Al1 O3 Sc1 (space group R3c) by r2SCAN (remark: without LO-TO splitting) => highest-frequency Γ mode without LO–TO splitting 719 cm⁻¹
Hf1 O4 Sn1 (space group Cmmm) by PBE (remark: without LO-TO splitting) => highest-frequency Γ mode without LO–TO splitting 738 cm⁻¹